First-principles data

Compound & Symmetry & Functional & Density of states within about 0.2 eV of the Fermi level [states/eV per atom] & Mean Fermi velocity [10⁵ m/s] & Drude plasma energy (mean over directions) [eV] & Resistivity times mean free path, ρλ (mean over directions) [10⁻¹⁶ Ω m²] \\
\hline
AuAgCuZn & F-43m, cubic & r2SCAN & 0.267 & 13.12 & 9.109 & 7.901 \\